Calculations on a Zn atom (bonded to 5 O; 3.61 Å from the defect) at interstitial H (charge -1; as H on metal; nearest metals In at 1.8 Å, In at 2.9 Å, Zn at 3.3 Å, In at 3.4 Å and Zn at 3.5 Å) in low-density a-InGaZnO<sub>4</sub> (ρ = 5.24 g/cm³) with DFT (r2SCAN) (remark: not checked against measurements; a learned potential made the glass; usually not the lowest form at this charge; without the cell's charged background, about 0.2 eV higher per unit of positive charge; with the core hole its sign may differ) yield an initial-state Zn 1s binding-energy shift (relative to its element's mean in the defect-free film) of -0.21 eV and an initial-state Zn 1s binding-energy shift (relative to the same atom without the defect) of -0.25 eV.